According to py-sc-fermi, on r2SCAN's energies with HSE06's band edges, cubic BaZrO3 (put: K, on: Ba, density: 19, kelvin: 700, level: hse06-edges) has a log10 of the free hole concentration in cm⁻³ at 700 K of 14.0 and a Fermi energy EF above the valence band maximum at 700 K of 1.00 eV.